Computed values

1. GaN(0001) (0.75 ML OH and 0.25 ML H<sub>2</sub>O filling the Ga top sites) + 1.9 HCl adsorbed per nm², lateral cell area of 1.05 nm²: r2SCAN+rVV10 (remark: a rebuilt layer, which a real surface needn't reach; the polar slab has an unscreened field; the starting surface has a lower form) number of broken back bonds in the cell 8
2. HCl adsorbed at 4.1 nm⁻² on hydroxylated bixbyite Y<sub>2</sub>O<sub>3</sub>(111) bearing 3.1 bridge-bonded OH per nm², lateral cell area of 1.94 nm²: r2SCAN+rVV10 (remark: a rebuilt layer, which a real surface needn't reach) number of broken back bonds in the cell 10
3. initially bare Si(111), with adatoms and rest atoms (2×2), after adsorbing 7.8 HCl per nm², 1.53 nm² cell: r2SCAN+rVV10 (remark: a rebuilt layer, which a real surface needn't reach) number of broken back bonds in the cell 12
4. bare InP(110) following oxygen adsorption, 24.5 × 10¹⁴ cm⁻² O added, lateral cell area of 1.47 nm²: r2SCAN+rVV10 (remark: a rebuilt layer, which a real surface needn't reach) number of broken back bonds in the cell 30
5. H-terminated diamond(100)-(2×1), one H per dimer atom, after adsorption of 2.0 HF per nm², lateral cell area of 1.01 nm²: r2SCAN+rVV10 (remark: a rebuilt layer, which a real surface needn't reach) number of broken back bonds in the cell 1
6. bare GaAs(110) following chlorine adsorption, 17.7 × 10¹⁴ cm⁻² Cl added, lateral cell area of 1.35 nm²: r2SCAN+rVV10 (remark: a rebuilt layer, which a real surface needn't reach) number of broken back bonds in the cell 21
7. restructured clean β-Si<sub>3</sub>N<sub>4</sub>(0001) after a surface chlorine uptake of 9.3 atoms nm⁻², lateral cell area of 1.50 nm²: r2SCAN+rVV10 (remark: a rebuilt layer, which a real surface needn't reach) number of broken back bonds in the cell 11
8. bare ZrN(100) following hydrogen adsorption, 2.4 × 10¹⁴ cm⁻² H added, lateral cell area of 0.84 nm²: r2SCAN+rVV10 number of broken back bonds in the cell 0